At the GGA-PBEsol level, InAlTe3 (Pm-3m, No. 221) shows a calculated Eg of 0.00 eV.
At the DD-r2SCANH level, InAt (Fm-3m) shows a calculated minimum direct energy gap of 1.411 eV.
According to BEEF-vdW, Rb3TaTe4 (I-43m, No. 217) has an atomic volume of 45.6 Å3/atom.
At the r²SCAN level, C12H8Br2CuN4 (P-1, No. 2) (remark: doubtful: it includes the strain energy of another functional's geometry) shows an E_f of -0.03 eV per atom.